Simulation summary

formula  system  functional  remark  intrinsic E_c from the steepest slope of the path (forward) [MV/cm]  E_c,int from the path's maximum slope, backward direction [MV/cm]
polar orthorhombic (Pca21) HfO2 with Si on 6.25% of the cation sites  stress-free, one quasi-random Hf30Si2O64 cell, uniform polarization reversal with oxygen crossing the cation planes, through Pbcm  DFT (LDA)  the same calculation in r2SCAN+rVV10 missed its lab check; real films switch at far lower fields  22.9  23.0
Hf0.5Zr0.5O2 (polar orthorhombic Pca2₁) doped with Sc on 6.25% of the cation sublattice and charge-balanced by vacancies on 1.56% of O sites  (001) film at +2% biaxial strain, one quasi-random Hf15Zr15Sc2O63 cell, uniform polarization reversal with the polar and spacer layers swapping roles  DFT (LDA)  the same calculation in r2SCAN+rVV10 missed its lab check; real films switch at far lower fields  29.6  25.5
polar orthorhombic (Pca21) ZrO2 with Ba on 3.12% of the cation sites and compensating vacancies on 1.56% of the O sites  (001) film at -1% biaxial strain, one quasi-random Zr31BaO63 cell, uniform polarization reversal with the polar and spacer layers swapping roles  DFT-PBEsol  the same calculation in r2SCAN+rVV10 missed its lab check; real films switch at far lower fields  9.8  7.5
HfO2 (polar orthorhombic Pca2₁) doped with Ca on 3.12% of the cation sublattice and charge-balanced by vacancies on 1.56% of O sites  (001) film at -2% biaxial strain, one quasi-random Hf31CaO63 cell, uniform polarization reversal with oxygen crossing the cation planes, through Pbcm  DFT (r2SCAN)  the same calculation in r2SCAN+rVV10 missed its lab check; real films switch at far lower fields  21.8  22.0